First-principles data

r2SCAN on r2SCAN+rVV10 geometries gives a free film of layered hexagonal (P63/mmc) AlN (bare, from bulk and surface energies alone) (remark: the same calculation in r2SCAN+rVV10 missed its lab check; rough under about 2 nm) a thickness below which it is more stable than the wurtzite (P63mc) phase (at that phase's density) of 1.7 nm.